DFT results

Ca₂Cu₇Zn (P4̄m2, No. 115) by r2SCAN meta-GGA => average QTAIM charge of Ca 1.42 e, average QTAIM charge of Cu -0.40 e, average QTAIM charge of Zn -0.04 e
ScPaGe₂O₈ (I4̄m2, No. 119) by r2SCAN meta-GGA => valence-band separation Ev1 − Ev2 0.00 eV